We ran rev-vdW-DF2 on WMo3O8F8 (space group Imm2) and found that its E_form is -2.42 eV/atom. We ran optPBE-vdW on Pd2YbSi (space group Pnma) (remark: doubtful: it includes the strain energy of another functional's geometry) and found that its E_form is -0.88 eV/atom. We ran SCAN on VCu3SSe3 (space group R3m) and found that its E_form is -0.59 eV/atom. We ran HSE06+D3(BJ) on Sn4TiSe10 (space group P-3m1) and found that its E_form is -0.59 eV/atom. We ran HSE06 on PdPt2Te6 (space group P-31m) (remark: doubtful: it includes the strain energy of another functional's geometry) and found that its E_form is -0.47 eV/atom. When Sr2NaO6I (space group Fm-3m) is calculated with MACE-MPA-0 (machine-learned potential), the E_form is -1.95 eV/atom. When Cu3Pt3Co (space group R3m) is calculated with LDA (remark: doubtful: it includes the strain energy of another functional's geometry), the E_form is 0.09 eV/atom. When GaIr2YSi (space group P4/nmm) is calculated with HSE06 (remark: doubtful: it includes the strain energy of another functional's geometry), the E_form is -1.11 eV/atom. When Ni6CoPt (space group P-6m2) is calculated with HSE06 (remark: doubtful: the cell isn't fully relaxed), the E_form is -0.10 eV/atom. When Ga4PtPd3La3 (space group Imm2) is calculated with HSE06, the E_form is -0.98 eV/atom. When In2Ca2LiNaF12 (space group P3) is calculated with LDA (remark: doubtful: it includes the strain energy of another functional's geometry), the E_form is -3.41 eV/atom. We ran PET-OMat-S (machine-learned potential) on WNi2Ru2 (space group C2/m) and found that its E_form is 0.01 eV/atom. When CuAgSb (space group I4/mmm) is calculated with BEEF-vdW (remark: doubtful: it includes the strain energy of another functional's geometry), the E_form is 0.08 eV/atom. We ran r²SCAN on GaMo2B (space group P6_3/mmc) and found that its E_form is -0.26 eV/atom. We ran r2SCAN+D4 on Fr4OCl2 (space group I4/mmm) and found that its E_form is -1.67 eV/atom. We ran optPBE-vdW on CrLaCl3F3 (space group Fmm2) and found that its E_form is -2.68 eV/atom. When Bi3ScO6 (space group P2_1/c) is calculated with r2SCAN+rVV10, the E_form is -1.93 eV/atom. When In2ZnPd4Sc (space group Immm) is calculated with r²SCAN, the E_form is -0.69 eV/atom. When a sheet of Ca2MnBr6 (space group C2/m) (1 layer) is calculated with r2SCAN+rVV10, the E_form is -2.09 eV/atom. We ran rVV10 on GaSc3Y2N6 (space group C2/m) (remark: doubtful: it includes the strain energy of another functional's geometry) and found that its E_form is -1.55 eV/atom. When AlIr2Mg2 (space group Immm) is calculated with PBEsol, the E_form is -0.47 eV/atom. When platinum pernitride (PtN2) (space group Pa-3) is calculated with PET-MAD-S 1.6 (machine-learned potential), the E_form is 0.32 eV/atom. We ran r²SCAN on In5Ag12Au2 (space group C2/m) and found that its E_form is -0.02 eV/atom. We ran SevenNet-l3i5 (machine-learned potential) on RhAg2Sc3Ge3 (space group Amm2) and found that its E_form is -0.71 eV/atom.